Computed values

gas-phase reaction Ir(dmamp)3 → Ir(dmamp)2 + dmamp, dmamp: 1-dimethylamino-2-methyl-2-propoxo by PBE0-D3(BJ) => Ir-L bond length in the reactant (L = leaving ligand, bound through O) 1.999 Å, Ir-L bond length in the reactant (L = leaving ligand, bound through N) 2.238 Å, sum of Wiberg-Mayer bond orders to the leaving ligand 0.89, q_Bader(leaving ligand) in the reactant -0.44 e, electronic dissociation energy to frozen fragments 496 kJ mol⁻¹
the gas-phase reaction Ir(acac)(cod) → Ir(cod) + acac, acac: acetylacetonato, cod: 1,5-cyclooctadiene by PBE0-D3(BJ) => Ir-L bond length in the reactant (L = leaving ligand, bound through O) 2.039 Å, sum of Wiberg-Mayer bond orders to the leaving ligand 0.74, q_Bader(leaving ligand) in the reactant -0.61 e, electronic dissociation energy to frozen fragments 577 kJ mol⁻¹